Calculations on cubic SnPdRhMn [F-43m] (external pressure of 15 GPa) with DFT-PBEsol yield a magnetization M of 1.02 μ_B/atom. Calculations on GeTiO4 [P-3m1] (P-3m1 order with 25% unlike pairs) with SevenNet-0 (machine-learned potential) yield a configurational energy (P-6m2 ordering taken as zero) of 41.69 meV per atom. With r²SCAN+D3(BJ), we obtain for monoclinic ordered PtS0.25SeTe0.75 [Cm] (+1.2% biaxial strain parallel to (001)) a volume per atom of 22.6 Å^3/atom. Calculations on monoclinic In2Ni3Sb2 [C2/m] (+1.5% [100]/[010] shear strain) with DFT-PBE yield a density of states N(E) averaged over approximately E_F ± 0.2 eV of 0.492 states/eV per atom, a strain energy per atom of 0.377 meV per atom and a shear stress of 0.444 GPa. With rev-vdW-DF2, we obtain for δ-molybdenum mononitride [P63mc] (-1% biaxial strain parallel to (0001)) a density of states N(E) averaged over approximately E_F ± 0.4 eV of 0.409 states/eV per atom. Calculations on tetragonal iron(II) oxide (FeO) [I-4m2] (external pressure of 6 GPa) with PBE+U yield a theoretical energy gap of 0.19 eV. With DFT-PBEsol, we obtain for orthorhombic TaSiCSn [Pmm2] (external pressure of 5 GPa) a density of states N(E) averaged over approximately E_F ± 0.2 eV of 0.493 states/eV per atom. Calculations on orthorhombic ordered SnZr0.5Ti0.5O3 [Amm2] with WC (remark: doubtful: it relaxed to a cell whose proportions differ from the given one's by over 8%) yield a volume per atom of 13.5 Å^3/atom.